{"compound": "VMoGe4", "space_group": "P21/m", "method": "PET-MAD-S 1.6 (machine-learned potential)", "lowest Γ-point phonon frequency excluding acoustic modes (imaginary reported as negative) [cm⁻¹]": 94.33}
{"compound": "In3NAsSb", "space_group": "P3m1", "method": "SevenNet-0 (machine-learned potential)", "lowest Γ-point phonon frequency excluding acoustic modes (imaginary reported as negative) [cm⁻¹]": 23.99}
{"compound": "ordered Ga0.8Al0.2Sb", "space_group": "#160", "method": "DFT-PBE", "lowest Γ-point phonon frequency excluding acoustic modes (imaginary reported as negative) [cm⁻¹]": 31.61}
{"compound": "WMoSi4", "space_group": "Cmmm", "method": "DFT-PBE", "lowest Γ-point phonon frequency excluding acoustic modes (imaginary reported as negative) [cm⁻¹]": 173.2}
{"compound": "ordered Sn0.5Ge0.5S0.5Te0.5", "space_group": "#160", "method": "DFT-PBEsol", "lowest Γ-point phonon frequency excluding acoustic modes (imaginary reported as negative) [cm⁻¹]": 72.19}
{"compound": "tantalum niobium nitride TaNbN", "space_group": "#129", "method": "PET-MAD-S 1.6 (machine-learned potential)", "lowest Γ-point phonon frequency excluding acoustic modes (imaginary reported as negative) [cm⁻¹]": 106.1}
{"compound": "GaAl2AsSb2", "space_group": "#156", "method": "PET-OMat-S (machine-learned potential)", "lowest Γ-point phonon frequency excluding acoustic modes (imaginary reported as negative) [cm⁻¹]": 43.39}
{"compound": "GaBAsSb", "space_group": "R3m", "method": "PET-MAD-S 1.6 (machine-learned potential)", "lowest Γ-point phonon frequency excluding acoustic modes (imaginary reported as negative) [cm⁻¹]": 76.13}
{"compound": "Ga2Al3AsSb4", "space_group": "Imm2", "method": "DFT-PBE", "lowest Γ-point phonon frequency excluding acoustic modes (imaginary reported as negative) [cm⁻¹]": 45.07}
{"compound": "MoSeTe", "space_group": "#186", "method": "PBE+D3(BJ)", "lowest Γ-point phonon frequency excluding acoustic modes (imaginary reported as negative) [cm⁻¹]": 31.31, "average electronic part of the relative permittivity": 16.55, "long-wavelength index of refraction (isotropic average)": 4.069}
{"compound": "ordered In0.8Al0.2As0.4Sb0.6", "space_group": "#8", "method": "DFT-PBEsol", "lowest Γ-point phonon frequency excluding acoustic modes (imaginary reported as negative) [cm⁻¹]": 36.22}
{"compound": "ordered Sb2Se1.5Te1.5", "space_group": "#12", "method": "DFT-PBEsol", "lowest Γ-point phonon frequency excluding acoustic modes (imaginary reported as negative) [cm⁻¹]": 34.89}
{"compound": "CoAl6", "space_group": "C2/m", "method": "MEAM (force field)", "lowest Γ-point phonon frequency excluding acoustic modes (imaginary reported as negative) [cm⁻¹]": 125.2}
{"compound": "In3Ga2AsSb4", "space_group": "R3m", "method": "PET-OMat-S (machine-learned potential)", "lowest Γ-point phonon frequency excluding acoustic modes (imaginary reported as negative) [cm⁻¹]": 25.75}
{"compound": "yttrium scandium indium nitride YSc2In2N5", "space_group": "#12", "method": "DFT-r2SCAN", "lowest Γ-point phonon frequency excluding acoustic modes (imaginary reported as negative) [cm⁻¹]": 116.8}
{"compound": "La2AuZn", "space_group": "P4/mmm", "method": "DFT-PBE", "lowest Γ-point phonon frequency excluding acoustic modes (imaginary reported as negative) [cm⁻¹]": 58.42}
{"compound": "PdNi2 intermetallic", "space_group": "#164", "method": "PET-OMat-S (machine-learned potential)", "lowest Γ-point phonon frequency excluding acoustic modes (imaginary reported as negative) [cm⁻¹]": 96.18}
{"compound": "Ni3Ga4 intermetallic", "space_group": "#12", "method": "SevenNet-0 (machine-learned potential)", "lowest Γ-point phonon frequency excluding acoustic modes (imaginary reported as negative) [cm⁻¹]": 63.95}
{"compound": "AuCuSn2 intermetallic", "space_group": "#164", "method": "DFT-PBE", "lowest Γ-point phonon frequency excluding acoustic modes (imaginary reported as negative) [cm⁻¹]": 77.35}
{"compound": "Fe2CoCu intermetallic", "space_group": "#47", "method": "EAM (force field)", "lowest Γ-point phonon frequency excluding acoustic modes (imaginary reported as negative) [cm⁻¹]": 92.27}
{"compound": "Cu2NiSn intermetallic", "space_group": "#31", "method": "MACE-MPA-0 (machine-learned potential)", "lowest Γ-point phonon frequency excluding acoustic modes (imaginary reported as negative) [cm⁻¹]": 85.97}
{"compound": "bismuth indium selenide BiInSe3", "space_group": "#11", "method": "PET-OMat-S+D3(BJ) (machine-learned potential)", "lowest Γ-point phonon frequency excluding acoustic modes (imaginary reported as negative) [cm⁻¹]": 41.63}
{"compound": "CdInAlO4", "space_group": "R3m", "method": "MACE-MPA-0 (machine-learned potential)", "lowest Γ-point phonon frequency excluding acoustic modes (imaginary reported as negative) [cm⁻¹]": 71.96}
{"compound": "VMoNi4 intermetallic", "space_group": "#12", "method": "PET-OMat-S (machine-learned potential)", "lowest Γ-point phonon frequency excluding acoustic modes (imaginary reported as negative) [cm⁻¹]": 133.9}